compound	space group	system	theory	remark	result
PtNiGeSi	No. 25	-	SOGGA	-	transverse elastic wave velocity in the polycrystal 2.353 km s⁻¹; Debye characteristic temperature from elastic data 331.0 K
BaCu2Se2	No. 139	-	DFT-PBEsol	-	min. optical phonon freq. at Γ (imag. as negative) 50.90 cm⁻¹
CuAl4Si	R-3m	on the lattice of PtAl4Si	DFT (LDA)	-	calculated bandgap energy 0.00 eV
Al3B3As4Sb2	No. 156	-	SG4	-	bulk modulus 83 GPa
ZrAu2In	No. 47	-	vdW-DF3-opt1	doubtful	average Fermi velocity 5.601 10⁵ m/s
MgCd2Hg3Te6	No. 156	-	PET-MAD-S 1.6+D3(BJ) (machine-learned potential)	-	cell volume per atom 34.4 A^3/atom
SrAl	No. 166	-	BEEF-vdW	-	DOS near E_F (about ±0.2 eV) 0.586 states/eV per atom; average Fermi velocity 3.152 10⁵ m/s
MgCu2SbS4	No. 121	-	DFT-PBEsol	-	E_form -0.48 eV atom⁻¹